monoclinic ZrO2, interstitial platinum atom, most stable configuration on the diffusion path
functional: r²SCAN
remark: a rival form or path lies close; not checked against measurements
lowest principal value of the elastic dipole tensor for q = +2, EF = E_VBM (positive = expansive): 7.5 eV
intermediate principal value of the elastic dipole tensor (positive = expansive) for charge state +2, Fermi level at the VBM: 16.4 eV
maximum principal elastic dipole, charge +2, EF − E_VBM = 0 (positive for expansion): 18.6 eV

interstitial H atom near the interface of HfO2 with GaN(0001), 2.5 Å into the GaN from interface 1, the Ga face, (0001), of GaN against HfO2, bonded to 1 N at charge +1, bonded to 3 Ga at charge -1, Fermi level at the VBM of GaN, against H2 molecules
functional: HISS
remark: one site in one model; not checked against measurements
formation energy (q = +1): -1.22 eV
formation energy (q = 0): 3.12 eV
formation energy (q = -1): 5.46 eV

amorphous indium gallium zinc oxide with an atomic ratio of In:Ga:Zn = 2:1:3, O atom (bonded to 1 In and 2 Ga; 3.28 Å from the defect) at interstitial H (charge +1; as a hydroxyl; nearest metals Zn at 2.4 Å, Zn at 2.5 Å, Zn at 2.6 Å, Ga at 2.9 Å and Zn at 3.2 Å)
functional: r²SCAN
remark: not checked against measurements; a learned potential made the glass; includes a lasting rearrangement of the glass; without the cell's charged background, about 0.2 eV higher per unit of positive charge; with the core hole its sign may differ
initial-state O 1s core-level binding energy shift relative to the O average in the defect-free film: 0.20 eV
ΔEB(O 1s, initial state) with respect to the same site in the defect-free cell: 0.10 eV

monoclinic InGaZnO4 (P2/m, No. 10), complex of a fluorine-on-oxygen substitution and a tungsten-on-indium substitution, ordered cations, In site: 6 O, ⟨d⟩ = 2.19 Å, O site: 1 Ga + 3 In, ⟨d⟩ = 2.15 Å, M = 1 μB (q = +3) and 2 μB (q = +2)
functional: DD-r²SCAN
remark: the pair isn't bound at some charges; such values missed their lab check
lattice relaxation energy in charge state +3, starting from the relaxed structure of charge state +2: 1.14 eV
Huang–Rhys S of the final charge state +3 after a vertical transition at the geometry of charge state +2: 42
effective phonon frequency ħΩ for charge state +3 in the +3/+2 configuration coordinate diagram: 23 meV
lattice relaxation energy in charge state +2, starting from the relaxed structure of charge state +3: 1.17 eV
Huang–Rhys S of the final charge state +2 after a vertical transition at the geometry of charge state +3: 43
effective phonon frequency ħΩ for charge state +2 in the +3/+2 configuration coordinate diagram: 23 meV

amorphous In-Ga-O with In:Ga = 1:5, O atom (bonded to 1 In and 2 Ga; 3.24 Å from the defect) at an O vacancy (charge +2; the missing O was bonded to 3 Ga; nearest metals Ga at 1.9 Å, Ga at 2.2 Å, Ga at 2.8 Å, Ga at 3.0 Å and Ga at 3.3 Å)
functional: r²SCAN
remark: not checked against measurements; a learned potential made the glass; includes a lasting rearrangement of the glass; without the cell's charged background, about 0.2 eV higher per unit of positive charge; with the core hole its sign may differ
initial-state O 1s core-level binding energy shift relative to the O average in the defect-free film: 0.07 eV
ΔEB(O 1s, initial state) with respect to the same site in the defect-free cell: 0.32 eV

Nb5 supported on trimethylsilylated α-cristobalite SiO2(101) with OSiMe3 and OH surface densities of 2.4 and 2.4 nm⁻², respectively, adsorbed without reacting with the surface
functional: GGA-PBEsol
remark: the same calculation in r2SCAN+rVV10 missed its lab check; may include a change of the surface itself; an atom lies within the surface; the two forms lie at unlike depths, so it's no preference of shape; rests on an intact structure that is metastable against reacting with the surface; the flat form isn't level
total energy difference, heaped or upright configuration minus flat-lying configuration: -1.90 eV

cubic RuSi (Pm-3m, No. 221), tin diffusion via vacancies, starting from Sn_Ru + V_Ru, lowest-energy pair with Sn moved to the Si site
functional: PBEsol on r²SCAN geometries
remark: the same calculation in r2SCAN missed its lab check; may not be converged with the cell's size; an upper bound
Ea for diffusion at constant cv: 2.93 eV

product complex (PC) of the gas-phase protolysis reaction Co(CH2CHCH2)(CO)3 + CH3CH(CH3)OH → Co(CH3CH(CH3)O)(CO)3 + CH3CHCH2, S = 0
functional: ωB97M-V//ωB97X-D3(BJ) (ωB97X-V for some structures)
remark: not checked against measurements
enthalpy relative to the separated reactants at 298 K: 15.0 kJ mol⁻¹

GeS2 with an amorphous structure, reaction Ge-S + NH3 → Ge-NH2 + H-S of one molecule with one Ge-S bond, avg. over 3 typical bond sites
functional: rev-vdW-DF2 on r²SCAN+rVV10 geometries
remark: barely checked against measurements; a learned potential made the glass; probably about 0.2 eV too low, to judge by coupled cluster on molecules; at some sites a higher saddle may lie on the way
energy of the transition state with respect to the separated reactants (free molecule and glass): 1.00 eV

gaseous In(vinyl), name: vinylindium
functional: G0W0@ωB97X-D3(BJ)//ωB97X-D3(BJ)
remark: not checked against measurements
BE of occupied level 8 (levels counted from the highest, degeneracies grouped): 24.0 eV
BE of occupied level 9 (levels counted from the highest, degeneracies grouped): 24.2 eV

redox couple [Te(OH)6] + 2 e⁻ ⇌ [TeO3]²⁻ + 3 H2O (aq)
functional: PBE0-D3(BJ)/SMD//B3LYP-D4 with 12 explicit outer waters
remark: the method's mean absolute error on like measurements is 0.19 V
standard electrode potential vs SHE: 0.59 V

ordered Hf0.5Zr0.5O2 (Pc, No. 7), complex of a scandium-on-hafnium substitution and an oxygen vacancy defect, on the O sublattice with 2 Hf and 1 Zr neighbours, average bond length 2.11 Å, total magnetization 1 μB for q = -2 and 0 μB for q = -3, in a metastable structure at q = -2
functional: r²SCAN
remark: the pair isn't bound at some charges; from an extrapolated curve; such values missed their lab check
lattice relaxation energy in charge state -3, starting from the relaxed structure of charge state -2: 0.69 eV
Huang–Rhys S of the final charge state -3 after a vertical transition at the geometry of charge state -2: 22